WC gives Sc2ZrMg [Pmmm] a mean carrier speed at the Fermi energy of 2.125 10⁵ m/s.
vdW-DF3-opt1 gives WNbMoAl [P4mm] (remark: doubtful) a mean carrier speed at the Fermi energy of 2.872 10⁵ m/s.
WC gives monoclinic In$_2$CuAg [Pm] (remark: doubtful) a mean carrier speed at the Fermi energy of 10.29 10⁵ m/s.
HSE06 gives orthorhombic YGa [Cmcm] (remark: doubtful) a mean carrier speed at the Fermi energy of 3.220 10⁵ m/s.
MS2 predicts that cubic TiMo$_2$Ru [F-43m] (at 9 GPa) has a mean carrier speed at the Fermi energy of 3.378 10⁵ m/s.
HSEsol predicts that tetragonal Mn$_2$AlGe [I4mm] (+1% uniaxial strain along [110]) has a mean carrier speed at the Fermi energy of 3.736 10⁵ m/s, a strain energy per atom of 1.240 meV per atom and a uniaxial stress (tension positive) of 3.126 GPa.
HSEsol predicts that AgCuSn [I4mm] (remark: doubtful) has a mean carrier speed at the Fermi energy of 12.27 10⁵ m/s.
LDA predicts that rhombohedral CaCu$_2$Sn [R-3m] (on the lattice of CaPd2Sn) (remark: doubtful) has a mean carrier speed at the Fermi energy of 7.781 10⁵ m/s.
PBEsol predicts that rhombohedral ordered YTe$_{0.5}$Se$_{0.5}$ [R3m] (+0.75% uniaxial strain along [11-20]) (remark: doubtful) has a mean carrier speed at the Fermi energy of 2.962 10⁵ m/s.
r2SCAN predicts that hexagonal close-packed palladium (remark: doubtful) has a mean carrier speed at the Fermi energy of 2.363 10⁵ m/s.
HSE06 gives orthorhombic AgSnSb$_2$ [Cmmm] a mean carrier speed at the Fermi energy of 9.216 10⁵ m/s.
r2SCAN+SOC predicts that tetragonal CaPtZn$_2$ [P4/mmm] (remark: doubtful) has a mean carrier speed at the Fermi energy of 7.651 10⁵ m/s.
HSE06 predicts that orthorhombic Mg$_2$ZnIn [Cmmm] has a mean carrier speed at the Fermi energy of 13.07 10⁵ m/s.
rMS-RPBEl gives hexagonal MgSn [P-6m2] (remark: doubtful) a mean carrier speed at the Fermi energy of 12.63 10⁵ m/s.
SOGGA predicts that tetragonal Au$_2$PdZn [P4/mmm] (remark: doubtful) has a mean carrier speed at the Fermi energy of 8.371 10⁵ m/s.
r2SCAN+D3(BJ)-ATM gives tetragonal CdAgCu [I4mm] (remark: doubtful) a mean carrier speed at the Fermi energy of 13.02 10⁵ m/s.